formula; functional; activation barrier with respect to the separately adsorbed reactants [eV]
conversion of adsorbed CH3C(C)C(CH2)O and adsorbed oxygen into adsorbed CH3C(C)C(CH)O and adsorbed OH on Ru(0001); RPBE//rev-vdW-DF2; 1.90